Calculated properties

crystal & symmetry & case & functional & remark & result \\
\hline
Al(CH₃)(ads) on Cu(111) & - & surface cell area 0.9 nm² & rev-vdW-DF2 & - & φ (coverage 1.1 nm⁻²) 4.56 eV; average Bader charge per adsorbate at a coverage of 1.1 nm⁻² 0.97 e; φ (coverage 4.4 nm⁻²) 4.23 eV; average Bader charge per adsorbate at a coverage of 4.4 nm⁻² 0.95 e; φ (coverage 6.7 nm⁻²) 4.24 eV; average Bader charge per adsorbate at a coverage of 6.7 nm⁻² 0.95 e \\
the gas-phase reaction InBr3(C2H4) → InBr3 + C2H4 & - & - & r2SCAN-D4//PBE0-D3(BJ) & this method missed its lab check & enthalpy of bond dissociation at 298 K 48.1 kJ/mol \\
Ca₇Tl₃N₂ & #65 & relaxed using the r2SCAN functional, c the shortest axis and b the longest & HSE06 + Boltzmann transport with a constant relaxation time & the same calculation in r2SCAN missed its lab check on Hall coefficients for a constant mean free path; a component's sign depends on the scattering that is assumed; may not be converged; so anisotropic that a polycrystal's value can lie far from the mean & low-field ordinary Hall constant at 295 K for a field applied along the a direction (positive if hole-like) 1.34 ×10⁻¹⁰ m³/C; ordinary low-field Hall coefficient RH for B ∥ b at 295 K (negative for electrons) 1.16 ×10⁻¹⁰ m³/C; low-field ordinary Hall coefficient RH at 295 K for B ∥ c 10.2 ×10⁻¹⁰ m³/C; ordinary Hall coefficient R0 in the weak-field limit at 295 K, averaged over directions (negative for electron-like carriers) 4.24 ×10⁻¹⁰ m³/C \\
aqueous reaction H3PO4 + Si(OH)3(OSiF(OH)2) → SiF(OH)2(OP(O)(OH)2) + Si(OH)4 & - & 1 M undissociated species in pure water, implicit solvent only & ωB97M-V/SMD//B3LYP-D4 & checked against only a few measurements & reaction Gibbs energy ΔrG at 25 °C 15.3 kJ/mol; electronic energy difference ΔEel (products minus reactants) 14.6 kJ/mol \\
Ru(chd)(CO)2 adsorbed on Ru(10-11) & - & chd: 1,3-cyclohexadiene & optB88-vdW//rev-vdW-DF2 & the same calculation in rev-vdW-DF2 missed its lab check; some starts fell apart, so it may be short-lived & formation energy relative to Ru(s), CH₄(g), H₂O(g) and H₂(g) 6.38 eV \\
diamond cubic Si & Fd-3m & Al on Si's site next to interstitial Co, charge 0, spin 1, about C3v symmetry, nucleus: Co with 1 Al at 2.42 Å and 9 Si at 2.47 to 2.77 Å, part of the defect and with the most spin & DD-PBE0 on HSE06 geometries & not checked against measurements & quadrupolar coupling constant CQ of ⁵⁹Co 13.8 MHz \\
EtCOOH adsorbed on fluorinated α-Al2O3(0001), with 15.3 bridging F per nm² & - & molecular adsorption, coverage 0.73 nm⁻² & HSE06-D3//r2SCAN+rVV10 & not checked against measurements & E_slab+ads − E_slab − E_ads,free -0.38 eV \\
the reaction TaNBr* → TaBr* + N* on N-terminated ε-TaN(10-11) & - & - & rev-vdW-DF2 & this method puts whole depositions too far uphill & ΔE of reaction with adsorbates at infinite separation 0.95 eV \\
gaseous TeMe(SMe) & - & name: (methanethiolato)(methyl)tellurium & binary-encounter-Bethe (BEB) theory on Hartree-Fock orbitals with an ωB97M-V threshold & not checked against measurements & σ_ion (total, electron impact, 10 eV) 0.762 Å²; σ_ion (total, electron impact, 12 eV) 1.94 Å²; σ_ion (total, electron impact, 15 eV) 4.00 Å²; σ_ion (total, electron impact, 20 eV) 7.38 Å²; σ_ion (total, electron impact, 30 eV) 11.8 Å²; σ_ion (total, electron impact, 50 eV) 14.7 Å² \\
Hf₀.₇₅Zr₀.₂₅O₂, polar orthorhombic Pca21 structure, O sublattice 6.25% vacant with no charge compensation & - & zero stress, single Hf₂₄Zr₈O₆₀ SQS, single domain, axis 1 ∥ long axis, axis 3 ∥ P (fluorite reference) & DFT (r2SCAN) & not checked against measurements & second-order elastic constant C11 367 GPa; second-order elastic constant C22 383 GPa; second-order elastic constant C33 353 GPa; second-order elastic constant C23 121 GPa; second-order elastic constant C13 109 GPa; second-order elastic constant C12 144 GPa \\
gas-phase reaction B(OMe)3 + H2S → B(OMe)2(SH) + MeOH & - & - & ωB97M-V//PBE0-D3(BJ) & not checked against measurements & enthalpy of reaction at 298 K 70.0 kJ/mol; free energy change ΔG for the reaction at 298 K, 1 bar 64 kJ/mol; free energy change ΔG for the reaction at 500 K, 1 bar 59 kJ/mol; free energy change ΔG for the reaction at 700 K, 1 bar 54 kJ/mol \\
a-Al₂O₃/a-SiO₂ interface with a nearby oxygen vacancy & - & 2.6 Å into the amorphous Al2O3 from interface 1, total charge +1, reaction: H in the O vacancy → the vacancy + H on a nearby anion & r2SCAN + harmonic transition-state theory & one path at one site in one model; only H's modes are counted; no tunnelling; not checked against measurements & KIE (kH/kD) of the forward reaction at 125 °C 1.7; KIE (kH/kD) of the forward reaction at 400 °C 1.6 \\